crystal	symmetry	case	functional	remark	result
bare Cu(111) slab	-	surface Cu atom (bonded to 9 Cu, and to Ge of the adsorbate; level with the adsorbate-free surface's top heavy atom) beside reacted Ge(OMe)4 (split into C3H9GeO3 (on Cu) and CH3O (on Cu)), adsorbed at a surface density of 1.14 × 10¹⁴ per cm²	r2SCAN+rVV10	other products may be lower	min. Cu-Cu bond distance 2.46 Å; d_max(Cu–Cu) 2.65 Å; r(Cu_surf–Ge_ads) 2.30 Å
the gas-phase reaction C6H5NH2 + cyclo[OSiH2OSiH2OSiH2OSiH2] → C6H5NHSiH2OSiH2OSiH2OSiH2OH	-	second reactant: a molecular model of a siloxane ring of four Si; surface modeled: silica	ωB97X-D3(BJ)	-	molar activation entropy from infinitely separated reactants along the singlet reaction path at 1 bar and 298 K -197.3 J/(mol K); zero-point vibrational energy contribution to the enthalpy of activation from separated reactants along the singlet path 4.3 kJ mol⁻¹
Zn at the Σ19 (116)[1-10] symmetric tilt grain boundary in bcc Mo	-	substituting on the most compressed Mo site, one solute atom per 0.61 nm²	r²SCAN	this method missed its lab check	energy of the segregated solute minus that of the solute on a substitutional site in bulk Mo -1.02 eV
LuNiAl₂	Cmcm	at the r2SCAN equilibrium geometry, lattice constants ordered a < c < b	HSE06 + Boltzmann transport with a constant mean free path	the same calculation in r2SCAN missed its lab check; so anisotropic that a polycrystal's value can lie far from the mean	1/(e·abs(mean R_H)) at 295 K 2.22 ×10²² cm⁻³; Hall mobility at 295 K divided by the mean free path in nm 1.69 cm2/V·s
InGaZnO₄ (amorphous, low density, 4.75 g/cm³)	-	In atom (bonded to 5 O; 3.48 Å from the defect) at an O vacancy holding two H (charge 0; as two H on metals; the missing O was bonded to 1 In and 3 Zn; nearest metals Zn at 1.9 Å, In at 2.0 Å, Zn at 2.1 Å, Zn at 2.9 Å and Zn at 3.1 Å)	r²SCAN	not checked against measurements; a learned potential made the glass; with the core hole its sign may differ	In 1s XPS binding energy shift (initial-state approximation) referenced to the mean of all In sites in the defect-free film 0.15 eV; In 1s BE shift (initial state only, same atom, defective minus pristine) -0.02 eV
a-HfO₂ (6.7 OH/nm²)	-	surface O atom (bonded to H and Hf, and to Ga of the adsorbate; donating an H bond to O; 1.3 Å below the adsorbate-free surface's top heavy atom) beside intact adsorbed GaMe3, adsorbed at a surface density of 0.84 × 10¹⁴ per cm²	HSE06 ΔSCF on r2SCAN+rVV10 geometries	its lab check passed, but had no case like this; one small patch, and a learned potential made the glass	O 1s BE (vs. E_vac of the adsorbate-free surface, one-point calibration to experiment) 535.55 eV; O 1s chemical shift referenced to the substrate's own O 1s line 1.20 eV
Cl at the (10-11)[1-210] symmetric tilt grain boundary in hcp Ru	-	most stable interstitial site, one solute atom per 0.66 nm²	r²SCAN	this method missed its lab check	energy of the segregated solute minus that of the solute on a substitutional site in bulk Ru 0.98 eV
Q³ α-cristobalite SiO₂(101) surface (4.9 SiOH nm⁻²)	-	band of the Si-O stretch of OH bonded to Si (mixed with the motion of the slab's own bonds; one mode per cell) at the reacting site after the step O-H* + Hf(OMe)4 → O-Hf(OMe)3* + MeOH, 1.6 nm² supercell	PBEsol	such values missed their lab check in r2SCAN+rVV10; the product may have lower forms	harm. freq. 943 cm^-1